Within r2SCAN+rVV10, tetragonal SrAsBr (space group P4mm) is found to have a volume of 27.4 Å³/atom.

LiLuSi (space group P-62m) was studied in DFT-r2SCAN, where its volume equals 18.7 Å³/atom.